Calculated properties

We ran r2SCAN on Ti2Ge3Si (space group Pmma, #51) and found that its λep is 0.19, its relative contribution of the three lowest phonon branches to λ is 10 %, its Tc is 0.00 K, its Tc^aniso is 0.00 K, its electronic specific heat coefficient γ including electron-phonon enhancement is 4.2 mJ/(K² mol of formula units) and its N(EF) for both spins is 0.25 per eV per atom. When AlSc3N (space group Pm-3m, #221) is calculated with r2SCAN, the λep is 0.19, the relative contribution of the three lowest phonon branches to λ is 13 %, the Tc is 0.00 K, the Tc^aniso is 0.00 K, the electronic specific heat coefficient γ including electron-phonon enhancement is 6.9 mJ/(K² mol of formula units) and the N(EF) for both spins is 0.49 per eV per atom. When InSb2Te4 (space group R-3m, #166) is calculated with r2SCAN, the λep is 1.33, the relative contribution of the three lowest phonon branches to λ is 37 %, the Tc is 6.4 K, the Tc^aniso is 6.5 K, the Tc (McMillan) is 6.2 K and the Tc^AD is 6.7 K. When Sn2Ru (space group I4/mcm, #140) is calculated with r2SCAN, the λep is 0.49, the relative contribution of the three lowest phonon branches to λ is 43 %, the Tc is 0.72 K, the Tc^aniso is 0.87 K, the Tc (McMillan) is 0.83 K and the Tc^AD is 0.84 K. We ran r2SCAN on CuHoSb2 (space group P4/nmm, #129) and found that its λep is 0.42, its relative contribution of the three lowest phonon branches to λ is 30 %, its Tc (superconducting, no 4f moments) is 0.21 K, its superconducting transition temperature from an anisotropic calculation without 4f moments is 0.34 K, its McMillan estimate of Tc with the 4f electrons treated as non-magnetic is 0.26 K and its Allen–Dynes Tc neglecting 4f magnetic moments is 0.27 K. We ran PBEsol with spin–orbit coupling on Pd2ThSi2 (space group I4/mmm, #139) and found that its λep is 0.37, its relative contribution of the three lowest phonon branches to λ is 31 %, its Tc is 0.14 K, its Tc^aniso is 0.23 K, its Tc (McMillan) is 0.16 K and its Tc^AD is 0.16 K. We ran r2SCAN on RhYSi (space group Pnma, #62) and found that its λep is 0.39, its relative contribution of the three lowest phonon branches to λ is 23 %, its Tc is 0.26 K, its Tc^aniso is 0.30 K, its Tc (McMillan) is 0.30 K and its Tc^AD is 0.30 K. We ran r2SCAN on InZr2C MAX phase and found that its λep is 0.18, its relative contribution of the three lowest phonon branches to λ is 17 %, its Tc is 0.00 K, its Tc^aniso is 0.00 K, its electronic specific heat coefficient γ including electron-phonon enhancement is 2.9 mJ/(K² mol of formula units) and its N(EF) for both spins is 0.26 per eV per atom.